Simulation summary

Calculations on S₂Sb [P-3m1, #164] with r2SCAN+rVV10 yield an atomic volume of 23.5 Å³ per atom.
Calculations on CsS₆Se₁₂Sn₉ [P-3m1, #164] with r2SCAN+rVV10 yield a net magnetic moment μ of 0.00 μB/atom.
Calculations on O₄Ti₂Y [Cmcm, #63] with DFT (r2SCAN) yield an atomic volume of 11.0 Å³ per atom.
With a hydrogen-like model (on r2SCAN's band mass), we obtain for Al on Si's site in SnGe2Si [I-42d] (remark: a hydrogen-like estimate) a depth ΔE of the deepest defect level from the closer of Ec and Ev of 0.01 eV and an Al acceptor binding energy measured from the VBM of 0.01 eV.
Calculations on Ag₂CaO₄Si [P2₁3, #198] with hybrid DFT (HSE06) yield a net magnetic moment μ of 0.00 μB/atom.
With a search for other structures (r2SCAN+rVV10, from learned potentials' guesses), we obtain for CrB-type CoTh a relative energy of the lowest competing CSP structure (this crystal = 0) of 35 meV atom⁻¹.
With a learned potential, on a structure that the potential relaxed and DFT didn't, we obtain for CsOsS₂Sc₂ [P-3m1, #164] a V_MLIP (MLIP-relaxed geometry, not DFT-relaxed) of 22.15 Å³ per atom, a MLIP formation energy (MLIP-relaxed structure, no DFT relaxation) of -1.046 eV per atom and a MLP-predicted formation energy with respect to competing phases for a structure relaxed by the MLP only, without DFT of 416 meV atom⁻¹.
With a learned potential, on slabs that it relaxed and DFT didn't, we obtain for KSb₂Sn₂ [R-3m, #166] an area-weighted surface energy of the Wulff shape (MLIP-relaxed slabs, no DFT relaxation) of 0.46 J m-2, a Wulff area fraction of the main facet family from slabs relaxed with a machine-learning potential but not with DFT of 62 %, a flatness of the Wulff construction from slabs optimized with a machine-learned interatomic potential and not with DFT of 1, an elongation of the Wulff construction from slabs optimized with a machine learning interatomic potential but not with DFT of 1.11 and a Wulff shape sphericity (MLIP-relaxed slabs, no DFT relaxation) of 0.95.
With DFT (r2SCAN), we obtain for the (22-41) surface of Ti3O [P6/mmm] a work function of 3.16 eV.
With r2SCAN+rVV10, we obtain for CaF₄La₂O₂ [I4/mmm, #139] a shear modulus G of 48 GPa and a modulus of elasticity in tension of 125 GPa.
Calculations on O₂Sr [I4/mcm, #140] with DFT (r2SCAN) yield a ρ of 4.86 g/cc, a ΔE vs. competing phases of 146 meV atom⁻¹ and a cohesion energy of 4.43 eV per atom. When O2Sr (tetragonal, I4/mmm) is measured, the density is 4.78 g/cm³ (298 K).
Calculations on the (100) face of BFe₃Zn₂ [P4₁32, #213] with DFT (r2SCAN) yield an E_surf of 2.22 J m-2.
With DFT (r2SCAN), we obtain for the (011) face of Cu₂O₃Si [P2₁2₁2₁, #19] an E_surf of 0.71 J m-2.
With an optimally tuned hybrid with spin-orbit coupling, we obtain for ordered Sr₀.₅Ca₀.₅Se [R-3m, #166] a computed band gap of 3.69 eV.
With DFT (r2SCAN), we obtain for Y3Zn4Si4 [Immm] an atomic volume of 18.3 Å³ per atom.
With r2SCAN+rVV10, we obtain for Al₂As₃In [Cmc2₁, #36] a shear modulus G of 38 GPa and a modulus of elasticity in tension of 96 GPa.
Calculations on AgBi₁₀LaO₂₈Ta₄ [P1, #1] with DFT (r2SCAN) yield a net magnetic moment μ of 0.00 μB/atom.
With DFT (r2SCAN), we obtain for AlAuPd₆ [C2/m, #12] a net magnetic moment μ of 0.00 μB/atom.
With hybrid DFT (HSE06), we obtain for Sr3SbBO3 [P63/mmc] a computed band gap of 2.93 eV.
With DFT (PBEsol), we obtain for La₄N₄OY [C2/m, #12] a shear modulus G of 76 GPa and a modulus of elasticity in tension of 193 GPa.
With DFT (r2SCAN), we obtain for ordered Mg₀.₅Hg₀.₂₅Cd₀.₂₅S [I-42m, #121] a hole polaron level depth (ε_pol − E_VBM) of 0.89 eV and a hole self-trapping energy of 0.03 eV.
With r2SCANh, we obtain for Al₃₈N₃₉V [P31m, #157] an atomic volume of 10.4 Å³ per atom.
Calculations on BaF₆Si [R-3m, #166] with DD-r2SCANH with spin-orbit coupling yield a lowest direct band-to-band transition energy minus band gap in DD-r2SCANH of 0.00 eV.
With the study of adsorption in HSE06 (starting from r2SCAN's structures), we obtain for the (112) face of AuCu [I4₁/amd, #141] a ΔE_O* (HSE06) of 2.07 eV, a ΔE_ads(OH) at the HSE06 level of 0.61 eV and a HSE06 adsorption energy difference E_ads(O) − E_ads(OH) of 1.47 eV.